compound & symmetry & system & functional & remark & result & measured \\
\hline
rhombohedral Mg$_{4}$ZnO$_{5}$ & R-3m, rhombohedral & - & PBE+D4 & doubtful: it includes the strain energy of another functional's geometry & formation energy -2.50 eV/atom & - \\
Cd2Ta2O7 & Fd-3m & Tl substituting for Cd, 1 in 8 & GGA-PBE & doubtful: it includes the strain energy of another functional's geometry & substitution energy 1.23 eV & - \\
FeAs2 & Pnnm & neutral Fe vacancy, 24-atom cell, As-rich & PET-OMat-S (machine-learned potential) & - & formation energy 1.25 eV & - \\
monoclinic AlInPAs & Pm, monoclinic & - & PET-OMat-S+D3(BJ) (machine-learned potential) & - & energy of mixing from In2PAs and Al2PAs in the R3m structure 9.870 meV/atom & - \\
zinc-blende InAs & F-43m & (110) surface, 13.1 Å film & RPBE & - & electron affinity 4.23 eV & electron affinity = 4.9 eV (single crystal, (110) face, photoelectric threshold minus gap) \\
tetragonal Al$_{4}$AsP$_{3}$O$_{16}$ & I-4, tetragonal & - & GGA-PBEsol & - & density 2.333 g/cm³; mean distance to the nearest neighbour 1.611 Å; lattice constant a 7.117 Å; lattice constant c 14.95 Å; mean distance from As to its 4 nearest neighbours 1.697 Å; mean distance from P to its 4 nearest neighbours 1.545 Å & - \\
MgAlB4 & Immm & neutral Mg vacancy, 24-atom cell, from the pure elements & rev-vdW-DF2 & - & formation energy 2.04 eV & - \\
rhombohedral HfNbV$_{4}$ & R-3m, rhombohedral & - & GGA-PBE & - & density 8.337 g/cm³; mean distance to the nearest neighbour 2.674 Å; lattice constant a 5.101 Å; lattice constant c 25.20 Å; mean distance from Nb to its 16 nearest neighbours 3.004 Å & - \\
tetragonal TlAgAl$_{2}$F$_{8}$ & I4/mmm, tetragonal & - & AM05 & - & electron effective mass 1.55 m_e & - \\
PbSiS3 & No. 161 & - & PET-MAD-S 1.6 (machine-learned potential) & - & bulk modulus 23 GPa & - \\
Hf$_{2}$Zr$_{2}$Se$_{3}$S$_{5}$ & - & sheet & GGA-PBE & - & ionization potential 5.88 eV & - \\
trigonal Si$_{2}$GeSn & P3m1, trigonal & Pb replacing Sn, 1 in 9 & GGA-PBEsol & - & density of states within about 0.4 eV of the Fermi level 0.102 states/eV per atom & - \\
β-Si3N4 & P63/m & neutral Si vacancy, 28-atom cell & GGA-PBE & doubtful: the moment doesn't fit the electron count, so bands are partly filled on this k-mesh & net spin moment of the cell 3.885 μB; largest spin moment on one atom 0.649 μB & - \\
zinc-blende GeC & F-43m & - & GGA-PBE & - & bulk modulus 177 GPa & - \\
2H-SnS2 & P-3m1 & under -1.6% of biaxial strain in the (0001) plane & PBE0 & - & calculated widest gap near the Fermi level 2.897 eV; calculated gap between filled and empty levels 2.897 eV & unstrained SnS2 (P-3m1): band gap = 2.31 eV \\
W2S3Se & P3m1 & neutral Se-on-W antisite (next to 6 S), 24-atom cell, from the pure elements & PET-OMat-S+D3(BJ) (machine-learned potential) & - & formation energy 5.60 eV & - \\